Compound; Symmetry; System; Theory; Remark; Result
Cd4OS3; Pmn21; -; HSE06+SOC; -; intrinsic Seebeck coefficient at 900 K with DOS scattering -974 μV/K
Ni5GeSe2; I4/mmm, tetragonal; -; r²SCAN; -; "mean-field critical temperature 133 K; Curie–Weiss temperature 89 K"
Y3MoO7; C2221; -; r2SCAN+U; -; E_hull 4 meV per atom
HgH4TeO6; Pna2_1, orthorhombic; -; r2SCAN+rVV10; -; "Hg-site V_zz -56.0 ×10²¹ V/m²; mercury electric field gradient (EFG) asymmetry parameter 0.06; Hg NQCC (absolute value) 524 MHz; highest-frequency Hg NQR line 262 MHz"
Cu2HgSiTe2Se2; C2, monoclinic; interstitial H atom; HSE06; -; "charge-state transition level (+/−) referenced to the VBM 0.43 eV; charge-state transition level (+/−) under the CBM 0.40 eV"
SrNiIrCu; R3m; 193Ir Mössbauer spectrum; r²SCAN; -; "quadrupolar splitting for Ir 0.83 mm/s; Ir-site V_zz 5.36 ×10²¹ V/m²; iridium electric field gradient (EFG) asymmetry parameter 0.00"
yttrium ruthenium platinum germanide (Y2RuPt3Ge4); P-4m2, tetragonal; -; r²SCAN; -; "Ru-site V_zz -2.17 ×10²¹ V/m²; Ru NQCC (absolute value) 24.2 MHz; highest-frequency Ru NQR line 7.25 MHz"
La3Co3Au intermetallic; P2_1/m, monoclinic; recoil-free γ-ray resonance absorption by gold-197; r²SCAN; -; "quadrupolar splitting for Au 1.07 mm/s; Au-site V_zz 9.51 ×10²¹ V/m²; gold electric field gradient (EFG) asymmetry parameter 0.60"
Ba3In2O6; I4/mmm; Ba on In's site, in the growth that favours it most; r2SCAN with HSE06 band edges; further charges may be stable; defect formation enthalpy with the Fermi energy at midgap 1.89 eV
Ca2NiIrSn2 intermetallic; Ibam, orthorhombic; -; r²SCAN; -; nickel electric field gradient (EFG) asymmetry parameter 0.02
Ba3IrZn; P21/m; -; r2SCAN+rVV10; -; "Ir-site V_zz -15.0 ×10²¹ V/m²; iridium electric field gradient (EFG) asymmetry parameter 0.25; Ir NQCC (absolute value) 295 MHz; highest-frequency Ir NQR line 149 MHz"
Y3IrAu2Zn3 intermetallic; P-62m, hexagonal; recoil-free γ-ray resonance absorption by gold-197; r²SCAN; -; "quadrupolar splitting for Au 0.88 mm/s; Au-site V_zz 8.26 ×10²¹ V/m²; gold electric field gradient (EFG) asymmetry parameter 0.00"